DFT results

Formula; Case; Theory; Remark; Quadrupole coupling C_Q of ²H [MHz]; Field-gradient asymmetry η
non-crystalline In–Ga–Zn oxide with [In]:[Ga]:[Zn] = 3:1:2; "H atom (neighbours Zn at 1.68 Å (which has 3 O), In at 1.84 Å (4 O); nearest O at 2.64 and 2.68 Å) at an O vacancy holding one H (charge +1; as H on metal; the missing O was bonded to 3 In and 1 Zn; nearest metals Zn at 1.7 Å, In at 2.2 Å, In at 2.5 Å, In at 2.6 Å and In at 3.4 Å)"; HSE06 on r²SCAN geometries; "such values missed their lab check, which had only other elements; a learned potential made the glass; includes a lasting rearrangement of the glass"; 0.060; 0.52
amorphous InGaZnO4; "H atom (of a hydroxyl; nearest O at 0.971 and 1.96 Å; its O has Ga at 2.02 Å (which has 5 O), Ga at 2.08 Å (4 O), Zn at 2.10 Å (5 O)) at an O vacancy holding two H (charge +2; as one H on metal and a hydroxyl; the missing O was bonded to 1 In and 2 Ga; nearest metals Ga at 1.9 Å, Ga at 2.1 Å, In at 2.3 Å, Zn at 2.9 Å and Zn at 3.1 Å)"; DFT (r2SCAN); "such values missed their lab check, which had only other elements; a learned potential made the glass; includes a lasting rearrangement of the glass"; 0.277; 0.04
non-crystalline In–Ga–Zn oxide with [In]:[Ga]:[Zn] = 1:1:4; "H atom (of a hydroxyl; nearest O at 1.010 and 1.62 Å; its O has Ga at 1.88 Å (which has 4 O), Zn at 2.05 Å (5 O), Zn at 2.24 Å (5 O)) at interstitial H (charge +1; as a hydroxyl; nearest metals Zn at 2.3 Å, Ga at 2.4 Å, Ga at 2.7 Å, Zn at 2.8 Å and Zn at 3.2 Å)"; LAK on r²SCAN geometries; "such values missed their lab check, which had only other elements; a learned potential made the glass; includes a lasting rearrangement of the glass"; 0.172; 0.10
non-crystalline In–Ga–Zn oxide with [In]:[Ga]:[Zn] = 2:2:1; "H atom (of a hydroxyl; nearest O at 1.034 and 1.44 Å; its O has Ga at 1.86 Å (which has 4 O), In at 2.09 Å (6 O)) at interstitial H (charge +1; as a hydroxyl; nearest metals Ga at 2.5 Å, Ga at 2.5 Å, In at 2.6 Å, Ga at 2.7 Å and In at 3.1 Å)"; LAK on r²SCAN geometries; "such values missed their lab check, which had only other elements; a learned potential made the glass"; 0.120; 0.14
non-crystalline In–Ga–Zn oxide with [In]:[Ga]:[Zn] = 2:1:2; "H atom (neighbours Zn at 1.60 Å (which has 3 O), In at 2.18 Å (5 O); nearest O at 2.60 and 2.85 Å) at an O vacancy holding one H (charge +1; as H on metal; the missing O was bonded to 2 In, 1 Ga and 1 Zn; nearest metals Zn at 1.9 Å, In at 2.2 Å, Ga at 2.4 Å, In at 2.6 Å and Zn at 3.1 Å)"; LAK on r²SCAN geometries; "such values missed their lab check, which had only other elements; a learned potential made the glass"; 0.067; 0.12
non-crystalline In–Ga–Zn oxide with [In]:[Ga]:[Zn] = 4:2:3; "H atom (neighbours In at 1.82 Å (which has 4 O), In at 2.02 Å (4 O); nearest O at 2.48 and 2.56 Å) at interstitial H (charge -1; as H on metal; nearest metals In at 1.8 Å, In at 2.0 Å, Ga at 2.8 Å, Zn at 3.3 Å and Zn at 3.4 Å)"; LAK on r²SCAN geometries; "such values missed their lab check, which had only other elements; a learned potential made the glass; usually not the lowest form at this charge; includes a lasting rearrangement of the glass"; 0.061; 0.24
non-crystalline In–Ga–Zn oxide with [In]:[Ga]:[Zn] = 1:3:6; "H atom (neighbours Zn at 1.67 Å (which has 3 O), In at 1.91 Å (5 O); nearest O at 2.54 and 2.81 Å) at interstitial H (charge -1; as H on metal; nearest metals Zn at 1.7 Å, In at 1.9 Å, Zn at 2.8 Å, Zn at 2.9 Å and Zn at 3.2 Å)"; DFT (r2SCAN); "such values missed their lab check, which had only other elements; a learned potential made the glass; usually not the lowest form at this charge"; 0.065; 0.22
amorphous In-Zn mixed oxide with a molar In-to-Zn ratio of 1:1; "H atom (neighbours In at 1.76 Å (which has 4 O), In at 2.44 Å (5 O); nearest O at 2.39 and 2.53 Å) at an O vacancy holding one H (charge +1; as H on metal; the missing O was bonded to 3 In and 1 Zn; nearest metals In at 2.0 Å, In at 2.3 Å, In at 2.5 Å, Zn at 2.6 Å and Zn at 2.6 Å)"; DFT (r2SCAN); "such values missed their lab check, which had only other elements; a learned potential made the glass"; 0.058; 0.06
amorphous In-Ga-Zn oxide (In:Ga:Zn = 2:1:1); "H atom (of a hydroxyl; nearest O at 0.979 and 1.69 Å; its O has Zn at 1.91 Å (which has 4 O), Zn at 2.00 Å (3 O)) at interstitial H (charge -1; as a hydroxyl; nearest metals Zn at 2.5 Å, Zn at 2.6 Å, In at 2.6 Å, In at 2.8 Å and Ga at 2.8 Å)"; HSE06 on r²SCAN geometries; "such values missed their lab check, which had only other elements; a learned potential made the glass; metals trap two of the electrons, and in HSE06 such forms are almost never as stable as charge +1; includes a lasting rearrangement of the glass"; 0.239; 0.08
amorphous In-Ga mixed oxide with a molar In-to-Ga ratio of 1:1; "H atom (of a hydroxyl; nearest O at 1.008 and 1.60 Å; its O has Ga at 1.96 Å (which has 5 O), In at 2.09 Å (6 O)) at interstitial H (charge +1; as a hydroxyl; nearest metals Ga at 2.5 Å, Ga at 2.7 Å, In at 2.7 Å, In at 2.7 Å and Ga at 2.8 Å)"; LAK on r²SCAN geometries; "such values missed their lab check, which had only other elements; a learned potential made the glass"; 0.170; 0.06
non-crystalline In–Ga–Zn oxide with [In]:[Ga]:[Zn] = 3:1:1; "H atom (neighbours In at 1.82 Å (which has 4 O), In at 1.93 Å (5 O); nearest O at 2.64 and 2.68 Å) at an O vacancy holding one H (charge +1; as H on metal; the missing O was bonded to 1 In and 3 Zn; nearest metals Zn at 2.0 Å, Zn at 2.1 Å, Zn at 2.4 Å, In at 2.5 Å and In at 3.0 Å)"; LAK on r²SCAN geometries; "such values missed their lab check, which had only other elements; a learned potential made the glass"; 0.065; 0.24
non-crystalline In–Ga–Zn oxide with [In]:[Ga]:[Zn] = 2:1:3; "H atom (neighbours Zn at 1.59 Å (which has 2 O), In at 2.33 Å (5 O); nearest O at 2.84 and 2.86 Å) at an O vacancy holding two H (charge +2; as one H on metal and a hydroxyl; the missing O was bonded to 1 In and 2 Zn; nearest metals Zn at 1.9 Å, In at 2.2 Å, Zn at 2.4 Å, In at 3.1 Å and Zn at 3.6 Å)"; LAK on r²SCAN geometries; "such values missed their lab check, which had only other elements; a learned potential made the glass"; 0.065; 0.11
non-crystalline In–Ga–Zn oxide with [In]:[Ga]:[Zn] = 5:1:3; "H atom (of a hydroxyl; nearest O at 0.997 and 1.74 Å; its O has Zn at 1.96 Å (which has 4 O), In at 2.20 Å (6 O), In at 2.63 Å (6 O)) at interstitial H (charge +1; as a hydroxyl; nearest metals Zn at 2.4 Å, In at 2.5 Å, In at 2.8 Å, In at 3.0 Å and In at 3.1 Å)"; HSE06 on r²SCAN geometries; "such values missed their lab check, which had only other elements; a learned potential made the glass"; 0.202; 0.11
amorphous In-Zn mixed oxide with a molar In-to-Zn ratio of 2:1; "H atom (neighbours In at 1.84 Å (which has 5 O), In at 2.17 Å (4 O); nearest O at 2.44 and 2.71 Å) at an O vacancy holding one H (charge +1; as H on metal; the missing O was bonded to 4 In; nearest metals In at 2.1 Å, In at 2.2 Å, In at 2.6 Å, In at 3.0 Å and In at 3.5 Å)"; HSE06 on r²SCAN geometries; "such values missed their lab check, which had only other elements; a learned potential made the glass"; 0.049; 0.16
amorphous In-Zn mixed oxide with a molar In-to-Zn ratio of 1:2; "H atom (neighbours Zn at 1.75 Å (which has 3 O), Zn at 2.06 Å (4 O), In at 2.13 Å (5 O); nearest O at 2.77 and 2.78 Å) at an O vacancy holding one H (charge +1; as H on metal; the missing O was bonded to 2 In and 2 Zn; nearest metals Zn at 2.0 Å, Zn at 2.1 Å, In at 2.1 Å, In at 2.4 Å and Zn at 3.4 Å)"; HSE06 on r²SCAN geometries; "such values missed their lab check, which had only other elements; a learned potential made the glass; the sign means little, as η is near 1"; -0.030; 0.95
amorphous Ga-Zn mixed oxide with a molar Ga-to-Zn ratio of 1:5; "H atom (of a hydroxyl; nearest O at 0.972 and 2.16 Å; its O has Zn at 2.00 Å (which has 4 O), Zn at 2.11 Å (4 O), Zn at 2.14 Å (4 O)) at interstitial H (charge +1; as a hydroxyl; nearest metals Zn at 2.4 Å, Zn at 2.5 Å, Zn at 2.5 Å, Zn at 2.6 Å and Zn at 2.6 Å)"; DFT (r2SCAN); "such values missed their lab check, which had only other elements; a learned potential made the glass"; 0.280; 0.02